{"formula": "amorphous HfO2 capacitor with Ti3AlC(001) electrodes", "case": "Hf atom (bonded to 6 O at 2.00 to 2.30 Å; bonded to the added O; 2.7 Å into the amorphous HfO2 from the electrode's outer plane) at interstitial O (1.8 Å into the amorphous HfO2 from the electrode's outer plane) in a stack", "xc": "PBEsol ΔSCF on r2SCAN geometries", "remark": "atoms' shifts narrowly missed their lab check; one small model of the interface; the stack's own moments are left out; a final state screened by an electron from the metal, up to 1 eV under the poorly screened one; the oxide's binding energies are probably too high", "difference of the Hf 4f binding energy from that of gaseous HfF4 (the solid's counted from the Fermi level, and the gas's from the vacuum level) [eV]": -8.49}
{"formula": "monoclinic HfO2(010) between Mo(110) electrodes with 5.6 more O per nm²", "case": "Hf atom (bonded to 6 O at 2.04 to 2.23 Å; 2.1 Å from the defect's centre; 3.2 Å into the monoclinic HfO2(010) from the electrode's outer plane) at an O vacancy (4.4 Å into the monoclinic HfO2(010) from the electrode's outer plane) in a stack", "xc": "LAK ΔSCF on r2SCAN geometries", "remark": "atoms' shifts narrowly missed their lab check; one small model of the interface; the oxide's binding energies are probably too high", "difference of the Hf 4f binding energy from that of gaseous HfF4 (the solid's counted from the Fermi level, and the gas's from the vacuum level) [eV]": -9.22}